First-principles data

1. CdZn2HgSe2Te2 in Cmm2, no. 35: r²SCAN CBM effective mass 0.07 m_0
2. Ge7C5 in R3, no. 146: PET-OMat-S (machine-learned potential) average volume per atom 14 Å³ per atom
3. inverse perovskite Ba3PbO in Pm-3m, -2.4% biaxial strain in the (001) plane, other dimensions held: PBE+D3(BJ) strain energy E_s 12.34 meV/atom, average in-plane stress (σ_xx + σ_yy)/2 (tensile > 0) -2.603 GPa
4. Pd2Si in Fm-3m: r²SCAN ΔH_f -0.6 eV per atom; vs experimental value: Pd2Si (P-62m): formation enthalpy = -240.2 kJ/mol, or -0.8297 eV/atom